Computed values

crystal, system, theory, remark, result
gas-phase dissociation GaBr3(SMe2) → GaBr3 + Me2S, -, B2GP-PLYP-D3(BJ)//ωB97X-D3(BJ), not checked against measurements, bond dissociation energy at 0 K 1.19 eV
gas-phase oxidative addition Pt(CH3)2(cod) + CH3OH → PtH(CH3O)(CH3)2(cod), "cod: 1,5-cyclooctadiene", transition-state theory with Eckart tunneling on PBE0-D3(BJ)//ωB97X-D3(BJ), "the same calculation in ωB97M-V missed its lab check on rates; part of the path wasn't followed, so the barrier may be higher; may be far slower at low pressure", "log10 of the rate constant in cm³ molecule⁻¹ s⁻¹ (100 °C, high-pressure limit) -40.5; log10 of the rate constant in cm³ molecule⁻¹ s⁻¹ (200 °C, high-pressure limit) -34.9; log10 of the rate constant in cm³ molecule⁻¹ s⁻¹ (300 °C, high-pressure limit) -31.2; log10 of the rate constant in cm³ molecule⁻¹ s⁻¹ (400 °C, high-pressure limit) -28.6"
decomposition of SiCl₂I* into SiClI* and Cl* over the Mo/Si-terminated (110) facet of MoSi₂ in its tetragonal phase, -, harmonic transition-state theory on r2SCAN+rVV10//rev-vdW-DF2, the same calculation in rev-vdW-DF2 missed its lab check on barriers, "log10 of the forward rate constant in s⁻¹ (200 °C) 11.4; log10 of the forward rate constant in s⁻¹ (300 °C) 11.6; log10 of the forward rate constant in s⁻¹ (400 °C) 11.8; log10 of the backward rate constant in s⁻¹ (300 °C, per site at unit coverages) 11.4"
antiparallel bilayer of boron phosphide on WS2 in AbA Cb stacking, "site order bottom to top, uppercase = anion, coherently strained layers", LDA, not checked against measurements, valence band maximum relative to the vacuum above -5.300 eV; conduction band minimum relative to the vacuum above -4.543 eV
gas-phase dissociation SeH(OiPr)⁻ → Se(OiPr) + H⁻, -, ωB97M-V//ωB97X-D3(BJ), not checked against measurements, dissociation energy at 0 K 2.73 eV
single Se atom on a freestanding h-BN monolayer with one B vacancy, -, rev-vdW-DF2 on r2SCAN+rVV10 geometries, barely checked against measurements, "binding energy (at its deepest site, against the free atom, positive if bound) 5.98 eV; energy relative to an adatom on the pristine sheet (at its deepest site) -5.31 eV"
gaseous Al(SiH3)3⁺, "doublet, cation of: tris(silyl)aluminium", ωB97X-D3(BJ), -, shortest Al-Si distance (center to ligand) 2.437 Å; longest Al-Si distance (center to ligand) 2.548 Å; smallest Si-Al-Si angle 80 degrees; largest Si-Al-Si angle 141 degrees
B3 AlSb, "O dopant on a Sb site, defect charge -1, O relaxes away from the ideal site", r2SCAN, -, distance from O to Al (the 2 nearest Al among the neighbors of O and of its starting site) 1.87 Å; stretching force constant between O and Al (the 2 nearest Al among the neighbors of O and of its starting site) 6.7 eV/Å²; distance from O to Al (the 3rd nearest Al among the neighbors of O and of its starting site) 1.95 Å; stretching force constant between O and Al (the 3rd nearest Al among the neighbors of O and of its starting site) 3.0 eV/Å²; distance from O to Al (the 4th nearest Al among the neighbors of O and of its starting site) 3.33 Å; stretching force constant between O and Al (the 4th nearest Al among the neighbors of O and of its starting site) 0.4 eV/Å²
cubic Y₂O₃, "Ti dopant on an Y site, lattice site of multiplicity 8 and Wyckoff letter a, bonded to 6 O, bond lengths averaging 2.28 Å", DD-RSH-CAM, less sure for a partly filled d or f shell; the carriers may be the host's own; a charge may not be stable; the host's gap may be too wide; this method missed its lab check, transition level above valence band (0/-1) 6.24 eV; transition level below conduction band (0/-1) 0.84 eV
Si(110) with adsorbed H covering the rest of the surface, "band of the Ge-Cl stretch of Cl bonded to Ge (mixed with the motion of the slab's own bonds; one mode per cell) at the reacting site after the step SiH2Cl2(g) → SiH2Cl* + Cl* (at two bonded surface atoms (bare Ge and bare Ge)), in-plane cell area of 1.3 nm²", rev-vdW-DF2, the product may have lower forms, mean length of the stretching bonds 2.228 Å
amorphous SiO2 with 4.1 Si-CH3 per nm², "reaction Mo(CO)6 → MoC6O6(CH3)* (in which the surface's Si-C bond parts, with what it took from the surface in brackets), 1.45 nm² cell, gas at 10 Pa", transition-state theory on HSE06-D3(BJ)//r2SCAN+rVV10, r2SCAN+rVV10 missed its lab check on sticking probabilities; may include the release of crowding strain; one patch of a glass that a learned potential made; the slab may have a lower form; with estimated vibrations, "log10 of the net rate per site in s⁻¹, ignoring competing reactions (150 °C) -35.3; log10 of the net rate per site in s⁻¹, ignoring competing reactions (250 °C) -28.4; log10 of the net rate per site in s⁻¹, ignoring competing reactions (350 °C) -23.7; log10 of the net rate per site in s⁻¹, ignoring competing reactions (450 °C) -20.2"
wurtzite-type Al₀.₇₅Sc₀.₂₅N(0001) capacitor with N-terminated ZrN(111) electrodes at zero bias, "8 cation planes thick, ordered alloy with zigzag chains of the rarer cation, rock-salt ZrN strained to fit the film, single domain, at the interface that the polarization points away from", r2SCAN+rVV10, not checked against measurements; an electrode reconstructed; an interface reacted; the film reconstructed here, areal density of contacts from the film's Al to the electrode's Zr 16.7 per nm²; shortest length of contacts from the film's Al to the electrode's Zr 2.82 Å; mean length of contacts from the film's Al to the electrode's Zr 3.12 Å; areal density of contacts from the film's Sc to the electrode's Zr 25.1 per nm²; shortest length of contacts from the film's Sc to the electrode's Zr 3.71 Å; mean length of contacts from the film's Sc to the electrode's Zr 3.88 Å